Simulation summary

1. InGaZnO4 in P2/m, Zn on Ga's site next to Zn on Ga's site, Ga and Zn ordered in rows, charge +1, spin 3/2, about Cs symmetry, nucleus: In with 6 O at 2.16 to 2.23 Å, 3.14 Å from the atom with the most spin: DD-PBE0 on HSE06 geometries indium-115 quadrupole coupling constant eQV_zz/h 188 MHz, Voronoi atomic spin population ρ -0.003 electrons
2. methylated amorphous SiO2 (a model of SiOCH), with 2.8 Si-CH3 and 1.4 OH per nm², reaction [C5H9O2]* + Ru(tmm)(CO)3 → [C5H9O2]Ru(tmm)(CO)2* + CO (Ru(tmm)(CO)3 = tricarbonyl(trimethylenemethane)ruthenium) at a full inhibitor layer of pivalic acid (bound by tBuCOOH + OH* → C5H9O2* + H2O; 0.7 per nm²), 1.45 nm² cell: r²SCAN+rVV10 (remark: an unconfirmed saddle; one patch of a glass that a learned potential made; the slab may have a lower form) d(Ru–O) of the reacting pair at the TS 2.85 Å, d(Ru–C) of the reacting pair at the TS 3.04 Å